Simulation summary

Calculations on polar orthorhombic hafnium oxide (space group Pca2_1, orthorhombic) (-2% strain applied along the [010] axis) with DD-RSH-CAM yield a theoretical VBM–CBM gap of 7.1 eV. Measurements on unstrained HfO2 (phase not stated) find a band gap of 5.8 eV.
With HSE06, we obtain for Nb2Pt (space group I4/mcm) (-1.6% biaxial strain in the (001) plane) a theoretical VBM–CBM gap of 0.0 eV. As measured, unstrained Nb2Pt (P42/mnm) has a band gap of 0 eV (a metal, no gap).